DFT results

## Zr2NiP (P21/m)
MACE-MPA-0 (machine-learned potential) results
volume per atom: 16.6 Å^3/atom

## As4S3Te3 (R3m)
r2SCAN+rVV10 results
volume per atom: 24.1 Å^3/atom